First-principles data

Mo2SSe2Te (space group P3m1, no. 156), P3m1 atomic arrangement with 4% mixed pairs by PBE (remark: doubtful: it includes the strain energy of another functional's geometry) -> total energy with respect to the P3m1 configuration with 31% unlike-atom pairs -2.534 meV per atom